First-principles data

Formula; Symmetry; Case; Method; Remark; Result
bare Ru(0001) slab; -; one impact of a neutral 15 eV Ar atom, at normal incidence, aiming point 0.1 Å from the highest Ru atom, line of incidence 0.10 Å from surface Ru and 1.48 Å from Ru at a depth of 2.0 Å, substrate at 0 K, when the force on the projectile peaks; r²SCAN molecular dynamics; one trajectory, not a mean; "force on the incident particle 44.9 eV/Å; distance between the projectile and the nearest Ru atom 1.61 angstrom; depth of the projectile relative to the highest host atom (positive below, negative above) -1.53 angstrom; kinetic energy of the projectile 1.11 eV"
(In, Mo) co-doped rutile TiO₂ with 2 In and 1 Mo on Ti sites in 8 formula units; -; stress-free Imm2 phase, lowest-energy configuration sampled, parent rutile axes ordered a ≤ b; DFT (LDA); "not checked against measurements; the cell is polar, so this may be a frozen ferroelectric's response; undoped rutile TiO2 comes out much too soft; includes local shifts around the defects"; ionic polarization P_ion (nominal charges) 16.3 μC/cm²
gas-phase dissociative ionization e⁻ + La(OMe)3 → La(OMe)2 + OCH3⁺ (rearranged) + 2 e⁻; -; -; ωB97M-V//ωB97X-D3(BJ); not checked against measurements; thermochemical onset at 0 K 11.84 eV
amorphous InGaZnO₄; -; "Zn atom (bonded to 4 O; to 5 O without the defect; 2.31 Å from the defect) at an O vacancy (charge 0; the missing O was bonded to 1 In, 1 Ga and 2 Zn; nearest metals Ga at 1.7 Å, Zn at 1.8 Å, Zn at 2.3 Å, In at 2.4 Å and Zn at 3.2 Å)"; DFT (r2SCAN); "not checked against measurements; a learned potential made the glass; with the core hole its sign may differ"; "initial-state Zn 1s core-level shift (CLS) from the mean Zn binding energy in the defect-free film 0.35 eV; initial-state Zn 1s core-level shift (CLS) from the same atom's binding energy in the pristine structure 0.28 eV"
O-doped GaN (P63mc, 2.78% of N sites substituted, 1.2×10²¹ cm⁻³); -; periodic impurity array (q = 0), undoped r2SCAN latt. params., site sym. 3m; DFT (r2SCAN); not checked against measurements; "mean O nearest-neighbour bond length 2.019 angstrom; min. NN distance of O 2.017 angstrom; largest distance from O to a nearest neighbor 2.026 angstrom; O off-centering distance 0.01 angstrom; mean bond distance between the atom to be replaced and its first neighbours in the perfect host crystal 1.948 angstrom"
a parallel bilayer of WSe2 sliding from AbA BcB to AbA CaC stacking; -; at +2% biaxial strain, sites lettered from the bottom, anions in capitals; rev-vdW-DF2; "not checked against measurements; sensitive to the choice of valence shells"; "Frenkel-Kontorova shear soliton energy 0.918 eV/nm; energy per unit length of a tensile strain soliton (FK model) 1.440 eV/nm; tensile domain-wall width w from the Frenkel-Kontorova (FK) model 5.88 nm"
argutite (GeO₂); -; germanium–oxygen divacancy, charge -1, spin 1/2, about Cs symmetry, nucleus: Ge with 6 O at 1.74 to 1.96 Å, 1.91 Å from the atom with the most spin; PBEsol on HSE06 geometries; -; "e²qQ/h of ⁷³Ge 29.0 MHz; site spin magnetisation (Voronoi-cell integration) -0.007 electrons"
two-atom system of uncharged Cr and Se in free space; -; Se → Cr (at rest), vs. E_lab, classical scattering on the repulsive part of V(r), lowest state found; scalar-relativistic r²SCAN; not checked against measurements; "elastic stopping cross section at 252 eV 460 eV Å²; elastic stopping cross section at 756 eV 851 eV Å²; elastic stopping cross section at 2519 eV 1450 eV Å²; elastic stopping cross section at 7556 eV 2170 eV Å²"
MoF₆ adsorbate on a bare α-MoO₃(010) slab; -; associative (non-dissociative) adsorption at 0.77 nm⁻²; ωB97M-V//r²SCAN+rVV10; not checked against measurements; adsorbate binding energy Eb (more negative = stronger binding) -0.37 eV
TaSi₂; P6₂22, No. 180; fluorine interstitial, energetically preferred site, F with 1 Si and 2 Ta neighbors; DFT (r2SCAN); -; "F Bader charge -0.96 e; volume of the F atom's Bader basin 8.2 Å³"
diamond-cubic Ge; -; complex of a vacancy and the fluorine interstitial, spin magnetic moments of 1 and 2 μB in charge states 0 and -1, respectively; DD-r²SCAN; "the spin is unsure; such barriers missed their lab check, and real ones can be far lower"; "Marcus electron-capture barrier, q = 0 0.46 eV; Eb (Marcus), hole capture, q = -1 0.10 eV"
wurtzite Al₀.₆₇Sc₀.₃₃N with C and O substituting for 2.08% and 2.08% of the anions, respectively; -; 0 GPa, Al₃₂Sc₁₆CN₄₆O quasirandom supercell, single configuration, one polar domain; r²SCAN+rVV10; not checked against measurements; "second-order elastic constant C11 313 GPa; second-order elastic constant C12 153 GPa; second-order elastic constant C13 132 GPa; second-order elastic constant C33 210 GPa; second-order elastic constant C44 104 GPa"
C2H4 adsorbed on Al-terminated θ-CuAl2(001) precovered with 4.1 C2H5 per nm²; -; 1.46 nm² cell; rev-vdW-DF2; the surface itself rearranges; "q_Bader(ads) -1.35 e; adsorbate-induced work function change 0.00 eV; highest harmonic vibrational frequency of the adsorbate 2941 cm⁻¹"
(001)Si/SiO₂ structure (model no. 2); -; "Si atom (bonded to 1 H at 1.47 Å, 1 O at 1.66 Å and 2 Si at 2.37 to 2.38 Å; bonded to the added H; 2.6 Å into the Si from the interface) at a regular Si-Si bond with added H and OH (charge 0; 0.6 Å into the Si from the interface) in a stack"; PBEsol ΔSCF on HSE06 geometries; "atoms' shifts narrowly missed their lab check; one small model of the interface; the frozen core made Si's shifts 12% too large in test molecules"; "ΔEB(Si 2p) referenced to the mean EB inside the Si without the defect 0.87 eV; initial-state Si 2p CLS vs. the mean line of the defect-free Si interior 0.35 eV; Si 2p final-state shift, referenced to the mean peak position in the interior of the pristine Si 0.52 eV"
otherwise adsorbate-free Si(001)-(2×1); -; "reaction GaCl2* → GaCl* + Cl* (decomposition of an adsorbed fragment; the group's Cl moves to a surface Si atom that is three or more bonds from its site, and its Ga atom bonds to a surface Si atom that is two bonds from its site) at the two atoms of one dimer (Si-GaCl2 and Si-Cl), 2.36 nm² simulation cell"; rev-vdW-DF2//r²SCAN+rVV10; "not checked against measurements; the reference surface isn't in its lowest form"; E_rxn to the product, at the best site located -1.02 eV
the gas-phase reaction SbH2(OtBu) → SbH + tBuOH; -; -; transition-state theory on r²SCAN-D4//PBE0-D3(BJ); "not checked against measurements; the products need a change of spin"; "log10 of the high-pressure-limit rate constant in s⁻¹ at 200 °C -6.5; log10 of the high-pressure-limit rate constant in s⁻¹ at 300 °C -3.1; log10 of the high-pressure-limit rate constant in s⁻¹ at 400 °C -0.6"